Calculated properties

HSE06-D3(BJ)//r²SCAN+rVV10 with a CCSD(T) cluster correction predicts that the etch step (*O)3SiH + H2O(g) → (*O)2SiH(OH) + *OH (H2O breaking the Si-O back bond) on Si-H-terminated α-cristobalite SiO2(101) with 4.9 Si-H nm⁻² (simulation box with 1.63 nm² in-plane area) (remark: r2SCAN+rVV10 missed its lab check on barriers) has a reaction barrier measured from the adsorbed initial state of 1.65 eV, a TS energy relative to isolated reactants of 1.44 eV, an E_a,rev of 0.87 eV and a largest energy rise from any state to a later one on the reaction profile (overall barrier) of 1.65 eV. RPBE//r²SCAN+rVV10 gives the etch step (*Ge)(*Si)Si(OH)2 + H2O(g) + H2O(g) → (*Ge)Si(OH)3 + *SiH + H2O(g) (H2O breaking the Si-Si back bond, with a second H2O as the proton's relay; once the site has reacted with 1 H2O) on (2×1)-reconstructed Si0.5Ge0.5(100) surface with each dimer atom terminated by one hydrogen atom (the Si atom with initial neighbours O 1.64 Å, O 1.65 Å, Si 2.36 Å, Ge 2.41 Å, cleaving its 2.36 Å bond, 1.22 nm² slab cell) (remark: r2SCAN+rVV10 missed its lab check on barriers; a lower path may exist; one random arrangement of the alloy; other bonds change too; the relay never takes the proton) a reaction barrier measured from the adsorbed initial state of 1.52 eV, a TS energy relative to isolated reactants of 1.09 eV, a reverse activation energy relative to the adsorbed products of 2.58 eV and an effective activation energy E_a,eff (largest rise from any state to any subsequent state, desorption included) of 1.57 eV. ωB97M-V//r²SCAN+rVV10 gives the reaction Cr(CO)6 → Cr(CO)5* + CO (neutral ligand's displacement) on hydroxylated HfO2 (monoclinic) (-111), 2.3 terminal + 2.3 bridging OH/nm^2 (slab model with a 1.31 nm² lateral cell) (remark: not checked against measurements; a more strongly bound state lies off this path; the barrier may be largely the molecule's release from another site) an activation energy with respect to the adsorbed reactant of 1.46 eV and an E_a,overall incl. desorption (largest energy increase from any state to a later one) of 1.46 eV. rev-vdW-DF2//r²SCAN+rVV10 gives the reaction SiCl4(g) → SiCl3* + Cl* (dissociative adsorption; SiCl3 goes to the Ge rest atom and Cl to the Ge adatom) at an adatom and the nearest rest atom (bare Ge and bare Ge) on clean Ge(111)-2×2 with adatoms (1.66 nm² cell) (remark: r2SCAN+rVV10 missed its lab check on barriers) an activation energy with respect to the adsorbed reactant of 0.57 eV, an E_TS relative to separated reactants of 0.13 eV, an E_a,rev of 1.17 eV and a maximum uphill energy along the reaction pathway, from any state to any later one of 0.57 eV. rev-vdW-DF2//r²SCAN+rVV10 predicts that the etch step (*N)2SiCl2 + HCl(g) → (*N)SiCl3 + *NH (HCl breaking the Si-N back bond; once the site has reacted with 1 HCl; the site also has a dative bond to *NH2) on (0001) surface of β-Si3N4 terminated by Cl (6.0 nm⁻²) and NH (6.0 nm⁻²) (simulation box with 1.50 nm² in-plane area) (remark: r2SCAN+rVV10 missed its lab check on barriers; a barrierless path may exist; a higher saddle may lie on the way; includes the relief of any strain from the step before; other bonds change too; the saddle covers only a later part of the step) has a reaction barrier relative to the initial structure of the pathway of 3.92 eV and a TS energy relative to isolated reactants of 1.91 eV. HSE06-D3(BJ)//r²SCAN+rVV10 predicts that the etch step (*O)(*Si)(*SiF)SiF + HF(g) → (*O)(*Si)SiF2 + *SiHF (HF breaking the Si-Si dimer bond; O inserted in one of its back bonds) on dimerized Si(100)-(2×1) with one terminal Si-F bond per dimer atom (simulation box with 1.18 nm² in-plane area) (remark: r2SCAN+rVV10 missed its lab check on barriers) has a reaction barrier measured from the adsorbed initial state of 1.68 eV.